Compound  Case  Method  Remark  Energy of the activated complex relative to the reactant in the gas phase [eV]
H split-off from the Ru(C6H6)(chd) adsorbate, leaving Ru(cyclo[CCHCHCHCHCH])(chd)* and H*, on Ru(0001) precoated with 7.5 CO per square nanometre  1.59 nm² cell, chd: 1,3-cyclohexadiene  rev-vdW-DF2  this method missed its lab check on clean surfaces' barriers; any barrier to entering the layer is left out  -0.98